Computed values

Al3O3(PO4) [#5]
functional: r2SCAN
average volume per atom: 12.2 Å3/atom